First-principles data

## cubic silver [Fm3̄m], manganese on a silver site at a coherent twin boundary (CTB) on (111)
r2SCAN results
Bader charge of Mn (on the site nearest the fault plane): 0.81 e
distance from Mn to its nearest atom (on the site nearest the fault plane): 2.888 Å
Bader charge of Mn (far from the fault): 0.81 e
distance from Mn to its nearest atom (far from the fault): 2.887 Å
relaxation volume (far from the fault): -1.1 Å³

## cubic copper [Fm3̄m], in shear on (111) along [-1-12], other stresses relaxed
r2SCAN results
lowest phonon frequency (over a small supercell's wavevectors without the translations, negative if imaginary, at 7% shear strain): 2.81 THz
lowest phonon frequency (over a small supercell's wavevectors without the translations, negative if imaginary, at 10.5% shear strain): 2.30 THz

## V_N in a TaN(001)-electrode stack of amorphous Al₂O₃, 4.4 Å inside the electrode from interface 1, at a site bonded to 6 Ta, 8.0×10¹³ per cm²
HSE06 results
remark: one site in one model; includes a wider rearrangement of the stack; not checked against measurements
formation energy at the electrode's Fermi level (against N2 molecules): 0.30 eV

## β-phase Si₃N₄(0001) with 6.0 OH and 6.0 NH per square nanometre and B₂H₆ adsorbed on it, coverage 0.67 per nm², intact
r²SCAN+rVV10 results
remark: the surface is metastable, as it has a lower form
shortest nonbonded distance from adsorbate B to surface O: 2.95 Å
largest change in B-H bond length on adsorption: 0.005 Å

## dissociative electron attachment to gas-phase ZrCl₄(THF) yielding Cl⁻ and ZrCl₃(THF), thf: tetrahydrofuran
PBE0-D3(BJ)//ωB97X-D3(BJ) results
remark: not checked against measurements
thermochemical threshold energy at 0 K: 1.18 eV

## α-quartz SiO2 [P3221], Hf on Si's site next to interstitial H, charge +1
r2SCAN results
Bader charge of Si (one atom 4.3 Å from the defect's centre): 3.23 e

## the 180° domain wall on (21-30) in wurtzite ZnO, an IDB* with a kink every 2½ cells, whose step moves those kinks, at +5% biaxial strain across the polar axis
r²SCAN+rVV10 results
mean bond length of Zn (inside a domain): 2.003 Å
mean bond length of Zn (at the wall): 2.009 Å
mean bond length of Zn (at the moving wall's transition state): 2.014 Å

## gas-phase dissociative ionization e⁻ + ZnMe(CH2tBu) → Zn(CH2tBu)⁺ + CH3 + 2 e⁻
PBE0-D3(BJ)//ωB97X-D3(BJ) results
remark: not checked against measurements
thermochemical threshold energy at 0 K: 9.71 eV

## an isolated pair of neutral K and Ru atoms, lowest electronic state found, head-on collision, by centre-of-mass energy
scalar-relativistic ωB97M-V results
remark: not checked against measurements
distance of closest approach (at 1 eV): 1.947 Å
distance of closest approach (at 3 eV): 1.754 Å
distance of closest approach (at 10 eV): 1.536 Å
distance of closest approach (at 30 eV): 1.305 Å
distance of closest approach (at 100 eV): 1.028 Å
distance of closest approach (at 300 eV): 0.804 Å

## bare tungsten(110), reaction Zr(NMe2)4 → C8H23N4Zr* + H* (by C-H scission; Zr(NMe2)4 = tetrakis(dimethylamido)zirconium) at a full inhibitor layer of aniline (bound by aniline → C6H6N* + ½ H2; 2.0 per nm²), less one molecule per cell,, 1.48 nm² cell, gas at 10 Pa
transition-state theory on optB88-vdW//r²SCAN+rVV10 results
remark: not checked against measurements; from a constrained structure, not a true saddle; with estimated vibrations
Arrhenius activation energy of the reaction from the adsorbed state (250 °C): 0.35 eV
log10 of the rate constant of the reaction from the adsorbed state in s⁻¹ (250 °C): 9.7
log10 of the reverse rate constant in s⁻¹ (250 °C): -1.0
log10 of the reaction probability per collision (250 °C): 0.0

## cubic platinum dialuminide [Fm3̄m], (210) surface plane, outer planes as cut: Pt/Al2/Pt/Al2 at depths of 0.0/0.7/1.3/2.0 Å
rev-vdW-DF2 results
remark: not checked against measurements
surface energy (at mid-range chemical potentials): 1.85 J/m2
surface energy (Al-poor limit): 1.77 J/m2
surface energy (Al-rich limit): 1.92 J/m2

## gas-phase dissociative ionization e⁻ + Al(iPr)3 → Al(iPr)2 + iPr⁺ + 2 e⁻
B2GP-PLYP-D3(BJ)//ωB97X-D3(BJ) results
remark: not checked against measurements
thermochemical threshold energy at 0 K: 10.30 eV